DFT results

Within rev-vdW-DF2, a parallel bilayer of InSe sliding from AbbA BccB to AbbA CaaC stacking (under a vertical pressure of 4 GPa, sites lettered from the bottom, anions in capitals) (remark: not checked against measurements; sensitive to the choice of valence shells) is found to have a shear-type domain boundary energy (Frenkel-Kontorova) of 1.129 eV/nm, a FK-model line energy of a tensile stacking boundary of 1.865 eV/nm and a tensile domain wall width (Frenkel-Kontorova model) of 3.03 nm.
one O atom in Cu(111) (substitutional site, top surface layer) (O relaxes off the site) was studied in rev-vdW-DF2, where its Δz of O from the topmost clean-surface atoms (positive outward) equals 0.11 Å, its off-center displacement of O equals 1.00 Å, its shortest O–Cu distance equals 1.89 Å, its atoms-in-molecules (AIM) charge of oxygen equals -0.97 e and its maximal displacement magnitude among host atoms equals 0.34 Å.
the gas-phase dissociative ionization e⁻ + AlMe3(AsH3) → AlMe3 + AsH3⁺ + 2 e⁻ was studied in r2SCAN-D4//ωB97X-D3(BJ) (remark: not checked against measurements), where its thermochemical threshold at 0 K equals 10.06 eV.
Interstitial Cu in rhombohedral BaTiO3 (R3m) was studied in r2SCAN, where its closest copper–oxygen distance, charge state +3 equals 1.84 Å, its closest copper–oxygen distance, charge state +2 equals 1.92 Å and its closest copper–oxygen distance, charge state +1 equals 1.86 Å.
Within optB88-vdW//r2SCAN+rVV10, bis(2,4-dimethylpentadienyl)ruthenium adsorbed on methylated amorphous SiO₂ with 2.8 × 10¹⁴ Si-CH₃/cm² and 1.4 × 10¹⁴ OH/cm² (SiOCH model) (1.45 nm² cell) (remark: not checked against measurements; one patch of a glass that a learned potential made; the slab may have a lower form) is found to have an adsorption energy for molecular (undissociated) adsorption, negative if favorable of -1.15 eV.
the gas-phase reaction SbH2(NiPr2) → SbH2(NHiPr) + propene was studied in ωB97M-V//PBE0-D3(BJ) (remark: not checked against measurements), where its heat of reaction at 298 K (ΔH, negative if exothermic) equals 62.1 kJ mol⁻¹, its ΔG (298 K, 1 bar) equals 6 kJ mol⁻¹, its ΔG (500 K, 1 bar) equals -34 kJ mol⁻¹ and its ΔG (700 K, 1 bar) equals -73 kJ mol⁻¹.
A C atom (in C5H5Mg; bonded to H, 2 C and Mg; one of 5 alike) of reacted MgCp2 (split into C5H5Mg (on Ni) and C5H5 (on Ni and Si)) on clean NiSi(010) (Pnma setting, b the shortest axis) (coverage 0.89 per nm²) was studied in PBEsol ΔSCF on r2SCAN+rVV10 geometries (remark: its lab check passed, but had no case like this; the thin slab distorts; the surface is metastable, as it has a lower form; other products may be lower; a charge-transfer final state, so the main line may lie higher), where its binding energy of the C 1s photoemission line (zero at the Fermi level, calibrated using one measured line) equals 284.51 eV.
Within transition-state theory with Eckart tunneling on ωB97M-V//ωB97X-D3(BJ), the gas-phase abstraction TaH3Cp2 + H → TaH2Cp2 + H2 (remark: not checked against measurements; strong spin-orbit coupling is left out) is found to have a log10 of the per-collision reaction probability at 100 °C in the high-pressure limit of -1.8, a log10 of the per-collision reaction probability at 200 °C in the high-pressure limit of -1.7, a log10 of the per-collision reaction probability at 300 °C in the high-pressure limit of -1.7 and a log10 of the per-collision reaction probability at 400 °C in the high-pressure limit of -1.7.
Within r2SCAN+rVV10, the antipolar o-phase of ZrO₂ with space group P 2_1/b 2_1/c 2_1/a (Pbca) (clamped to the polar phase's (111) plane at +3% biaxial strain, in its own lowest orientation) is found to have a mean Bader net atomic charge on zirconium of 2.69 e and a mean Bader net atomic charge on oxygen of -1.35 e.
Within HSE06 on r2SCAN geometries, an O atom (bonded to 3 Ga; 3.75 Å from the defect) at interstitial H (charge -1; as a hydroxyl; nearest metals Ga at 2.0 Å, Ga at 2.5 Å, Ga at 2.5 Å, Ga at 3.1 Å and Ga at 3.7 Å) in amorphous Ga₂O₃ (remark: such values missed their lab check; a learned potential made the glass; metals trap two of the electrons, and in HSE06 such forms are almost never as stable as charge +1) is found to have a NQCC C_Q for ¹⁷O of 6.31 MHz.
an Al_Hf + V_O complex at the (100)-plane 180° domain wall in Pca2₁ orthorhombic Hf₀.₅Zr₀.₅O₂ (with the tetragonal pattern reversed and the polar layers in register, cations ordered in planes that alternate along c, charge +1, defect at (0, 0, 0) and (-0.25, -0.25, -0.25) of the non-polar parent's cell, 3-fold O site, one defect per 51 Å² of wall) was studied in LDA on r2SCAN+rVV10 geometries (remark: not checked against measurements; the defect changes its form as the wall passes; the defect's form is only metastable; uncorrected for its images' field, which can attract the wall), where its absolute value of the defect energy difference between the two domains equals 0.073 eV.
dissociative electron attachment to gas-phase RuH₂(CO)₂ producing RuH₂(CO)⁻ and CO was studied in B2GP-PLYP-D3(BJ)//ωB97X-D3(BJ) (remark: not checked against measurements), where its thermochemical threshold at 0 K equals 0.71 eV.
Within a collision-limit estimate on PBE0-D3(BJ), the gas-phase reaction Zr(NHMe)(OMe)3 → Zr(OMe)3 + NHMe (remark: not checked against measurements) is found to have an upper-bound log10 k(p→∞) at 200 °C, with k in s⁻¹ of -20.5, an upper-bound log10 k(p→∞) at 300 °C, with k in s⁻¹ of -13.5 and an upper-bound log10 k(p→∞) at 400 °C, with k in s⁻¹ of -8.6.
the gas-phase dissociative ionization e⁻ + Ni(CO)3(NMe3) → Ni(CO)3⁺ + NMe3 + 2 e⁻ was studied in PBE0-D3(BJ)//ωB97X-D3(BJ) (remark: not checked against measurements; the double hybrid and the other functionals disagree), where its thermochemical threshold at 0 K equals 8.57 eV.
the gas-phase dissociative electron attachment e⁻ + MoO(OMe) → MoO⁻ + OCH3 was studied in B2GP-PLYP-D3(BJ)//ωB97X-D3(BJ) (remark: not checked against measurements; a ground state's spin is unsure), where its thermochemical threshold at 0 K equals 3.59 eV.
Within optB88-vdW//r2SCAN+rVV10, the reaction Ru(EtCp)2 → C14H17Ru* + H* (by C-H scission, on the surface's metal atoms; Ru(EtCp)2 = bis(ethylcyclopentadienyl)ruthenium) at a full inhibitor layer of 3-hexyne (bound by hexyne → C6H9* + ½ H2; 2.8 per nm²), less one molecule per cell, on bare TiN(100) slab (1.78 nm² cell) (remark: not checked against measurements) is found to have an energy change of reaction from isolated reactants to adsorbed products of -0.07 eV.
Within harmonic transition-state theory on RPBE//rev-vdW-DF2, splitting of CH₃N(C)CH* into co-products CH₃NC* and CH* on the (0001) face of ruthenium is found to have a lg(k_fwd/s⁻¹) at 200 °C of 9.2, a lg(k_fwd/s⁻¹) at 300 °C of 9.9, a lg(k_fwd/s⁻¹) at 400 °C of 10.4 and a base-10 logarithm of the per-site reverse rate constant in s⁻¹ at 300 °C and unit coverages of 1.3.
Al on La's site in hexagonal La2O3 (P-3m1) (in its lowest form at each charge) was studied in HSE06 (remark: the supercell may bias an open shell's anisotropy; unreliable, as a carrier is only weakly bound; not checked against measurements), where its lowest principal value of the force dipole tensor at defect charge q = -1, Fermi level at the top of the valence band (positive when it dilates the crystal) equals -6.2 eV, its P2 (principal elastic dipole components ordered P1 ≤ P2 ≤ P3, positive = expansive), q = -1, EF = E_VBM equals -5.2 eV and its elastic dipole tensor, max. principal value (q = -1, EF at VBM, > 0 for expansion) equals 2.8 eV.
the gas-phase dissociative electron attachment e⁻ + BaF2 → BaF + F⁻ was studied in ωB97M-V//ωB97X-D3(BJ) (remark: not checked against measurements), where its thermochemical threshold at 0 K equals 2.77 eV.
gaseous NbCl5 in the saturated vapor over solid Nb2Cl10 (molecular crystal, space group P21/c, 2 formula units per primitive cell) was studied in PBE0-D4//rev-vdW-DF2 (remark: the same calculation in rev-vdW-DF2 missed its lab check on differences between like compounds; melting and decomposition are ignored), where its yi at T_sat(1 Torr) equals 1.
An O atom (of a hydroxyl; neighbours Zn at 2.00 Å (which has 4 O), Zn at 2.11 Å (4 O), Zn at 2.14 Å (4 O); H at 0.972 Å; 0.97 Å from the defect) at interstitial H (charge +1; as a hydroxyl; nearest metals Zn at 2.4 Å, Zn at 2.5 Å, Zn at 2.5 Å, Zn at 2.6 Å and Zn at 2.6 Å) in amorphous gallium-zinc oxide (1:5 Ga:Zn) was studied in HSE06 ΔSCF on r2SCAN geometries (remark: a learned potential made the glass; without the cell's charged background, about 0.2 eV higher per unit of positive charge), where its EB(O 1s) − ⟨EB(O 1s, defect-free film)⟩ equals 1.49 eV.
rutile-type TiO₂ with 2 substitutional Er on the Ti sublattice and 1 vacancy on the O sublattice per 16-formula-unit cell (lowest arrangement found, stress-free, space group P1) was studied in r2SCAN+rVV10 (remark: not checked against measurements; the rutile cell can't hold a distortion that may lower it; 4f levels left out), where its O character of the VBM equals 0.98, its fraction of Ti character at the bottom of the conduction band equals 0.93 and its fraction of O character at the bottom of the conduction band equals 0.07.
Within DD-r2SCAN, a defect pair of an aluminum-on-gallium substitution and an oxygen interstitial in monoclinic ZnGaInO₄ (P2/m, No. 10) (with its cations ordered, in its lowest form at each charge) (remark: not checked against measurements) is found to have a relaxation volume of the defect with charge 0 of 6.5 Å³, a strain derivative of the formation energy in charge state 0 under tensile biaxial strain in the (001) plane of -9 meV/% and a strain derivative of the defect formation energy under uniaxial tension along [100], charge state 0 of -28 meV/%.
Within r2SCAN+rVV10, an uncharged 180° domain wall in an SnS-type monolayer of GeS (started on a row with an upper metal, two walls per 6 cells) (remark: not checked against measurements; the wall may be at a saddle, and functionals differ widely) is found to have a wall line energy γDW (negative values indicate a preference for stripes) of 226.51 meV/Å and a maximum polar displacement within a domain as a fraction of the single-domain value of 1.07.